Computed values

## AlN(0001) fully covered by NH2 and NH3 in a 3:1 ratio, one per top Al site, tricarbonyl(cycloheptatriene)molybdenum adsorbed, 1.00 nm² cell, gas at 10 Pa
transition-state theory on HSE06-D3(BJ)//r2SCAN+rVV10 results
remark: not checked against measurements; the polar slab has an unscreened field
log₁₀ of the equilibrium fractional surface coverage of the undissociated molecule at 250 °C, reactions excluded: -7.5

## a-HfO2 (6.7 OH/nm²), HfCl4 adsorbed on a full inhibitor layer of benzenethiol (bound by PhSH + OH* → C6H5S* + H2O; 4.2 per nm²), 1.19 nm² cell, gas at 10 Pa
transition-state theory on optB88-vdW//r2SCAN+rVV10 results
remark: not checked against measurements; one patch of a glass that a learned potential made; with estimated vibrations
log₁₀ of the equilibrium fractional surface coverage of the undissociated molecule at 250 °C, reactions excluded: -9.6

## bare TiN(100) surface, trimethylamine adsorbed, 1.16 nm² cell, gas at 10 Pa
transition-state theory on r2SCAN+rVV10 results
remark: not checked against measurements
log₁₀ of the equilibrium fractional surface coverage of the undissociated molecule at 250 °C, reactions excluded: -2.8

## Ru(0001) (clean surface), (2,4-dimethylpentadienyl)(ethylcyclopentadienyl)ruthenium adsorbed on a full inhibitor layer of butanethiol (bound by BuSH → C4H9S* + ½ H2; 5.7 per nm²), less one molecule per cell,, 1.57 nm² cell, gas at 10 Pa
transition-state theory on rev-vdW-DF2//r2SCAN+rVV10 results
remark: not checked against measurements; with estimated vibrations
log₁₀ of the equilibrium fractional surface coverage of the undissociated molecule at 250 °C, reactions excluded: -10.5

## O-Ru(CO)3(tmm·H)* on amorphous SiO2 (4.1 OH nm⁻²) formed by chemisorption of Ru(tmm)(CO)3 at a surface O-H site, H2 adsorbed, 1.45 nm² cell, gas at 10 Pa
transition-state theory on r2SCAN+rVV10 results
remark: not checked against measurements; one patch of a glass that a learned potential made; the slab has a lower form
log₁₀ of the equilibrium fractional surface coverage of the undissociated molecule at 250 °C, reactions excluded: -8.1

## W(110) (clean surface), (cyclopentadienyl)trimethoxohafnium adsorbed on a full inhibitor layer of (dimethylamino)trimethylsilane (bound by SiMe3(NMe2) → SiC5H14N* + ½ H2; 2.0 per nm²), 1.48 nm² cell, gas at 10 Pa
transition-state theory on rev-vdW-DF2//r2SCAN+rVV10 results
remark: not checked against measurements; with estimated vibrations
log₁₀ of the equilibrium fractional surface coverage of the undissociated molecule at 250 °C, reactions excluded: -9.6

## Pt(111) (clean surface), tricarbonyl(2,3-dimethylbutadiene)ruthenium adsorbed, 1.07 nm² cell, gas at 10 Pa
transition-state theory on rev-vdW-DF2//r2SCAN+rVV10 results
remark: this method missed its lab check on desorption; its electronic state is in doubt; the adsorbed molecule has a nearly broken bond
log₁₀ of the equilibrium fractional surface coverage of the undissociated molecule at 250 °C, reactions excluded: 0.0

## Mo(110) (clean surface), MoO2Br2 adsorbed on a full inhibitor layer of (dimethylamino)trimethylsilane (bound by SiMe3(NMe2) → SiC5H14N* + ½ H2; 2.0 per nm²), 1.54 nm² cell, gas at 10 Pa
transition-state theory on optB88-vdW//r2SCAN+rVV10 results
remark: not checked against measurements; the inhibitors move aside, over an unknown barrier; with estimated vibrations
log₁₀ of the equilibrium fractional surface coverage of the undissociated molecule at 400 °C, reactions excluded: 0.0

## 4H-SiC(0001), with one H on each top Si atom, HfCl4 adsorbed, 0.98 nm² cell, gas at 10 Pa
transition-state theory on optB88-vdW//r2SCAN+rVV10 results
remark: not checked against measurements; on the hexagonally stacked one of this polytype's two terraces
log₁₀ of the equilibrium fractional surface coverage of the undissociated molecule at 250 °C, reactions excluded: -8.8

## amorphous Si3N4 with 4.3×10¹⁴ cm⁻² NH2 and 4.3×10¹⁴ cm⁻² NH, (cyclopentadienyl)trimethoxohafnium adsorbed on a full inhibitor layer of acetic acid (bound by AcOH + NH2* → C2H3O2* + NH3; 4.3 per nm²), 1.16 nm² cell, gas at 10 Pa
transition-state theory on r2SCAN+rVV10 results
remark: not checked against measurements; one patch of a glass that a learned potential made; the slab has a lower form; with estimated vibrations
log₁₀ of the equilibrium fractional surface coverage of the undissociated molecule at 250 °C, reactions excluded: -12.4

## hydroxylated ZrO2(-111) in the monoclinic phase, with 4.5 bridging OH/nm², tricarbonyl(trimethylenemethane)ruthenium adsorbed on a full inhibitor layer of acetylacetone (enol) (bound by Hacac + OH* → C5H7O2* + H2O; 3.0 per nm²), less one molecule per cell,, 1.33 nm² cell, gas at 10 Pa
transition-state theory on r2SCAN+rVV10 results
remark: not checked against measurements; the reference layer relaxed to a lower form; with estimated vibrations
log₁₀ of the equilibrium fractional surface coverage of the undissociated molecule at 250 °C, reactions excluded: -8.7

## amorphous Ta2O5 with 4.7 OH per nm², Mo(CO)6 adsorbed, 1.27 nm² cell, gas at 10 Pa
transition-state theory on rev-vdW-DF2//r2SCAN+rVV10 results
remark: not checked against measurements; one patch of a glass that a learned potential made; the slab has a lower form
log₁₀ of the equilibrium fractional surface coverage of the undissociated molecule at 250 °C, reactions excluded: -8.3

## amorphous Al2O3 with 7.2 OH per nm², isopropoxodimethylaluminium adsorbed on a full inhibitor layer of acetic acid (bound by AcOH + OH* → C2H3O2* + H2O; 5.4 per nm²), less one molecule per cell,, 1.11 nm² cell, gas at 10 Pa
transition-state theory on rev-vdW-DF2//r2SCAN+rVV10 results
remark: not checked against measurements; one patch of a glass that a learned potential made; the reference layer relaxed to a lower form; the slab has a lower form; with estimated vibrations
log₁₀ of the equilibrium fractional surface coverage of the undissociated molecule at 250 °C, reactions excluded: -4.1

## Cu(111) (clean surface), tricarbonyl(trimethylenemethane)ruthenium adsorbed on a full inhibitor layer of 1-octanethiol (bound by OctSH → C8H17S* + ½ H2; 6.1 per nm²), 1.48 nm² cell, gas at 10 Pa
transition-state theory on optB88-vdW//r2SCAN+rVV10 results
remark: not checked against measurements; with estimated vibrations
log₁₀ of the equilibrium fractional surface coverage of the undissociated molecule at 250 °C, reactions excluded: -10.1